Calculated properties

LaGaAsBi (C2221), at 1.5 GPa | GGA-PBEsol | N(E) within ~0.2 eV of E_F 0.090 states/eV per atom